formula & symmetry & system & theory & atomic volume [Å^3/atom] \\
\hline
Ba₂TiSnO₆ & P4/mmm & - & DFT (PBEsol) & 13.3 \\
Fe₂Ni₉As & P4/mmm & at 7.5 gigapascals & r2SCAN meta-GGA & 10.6 \\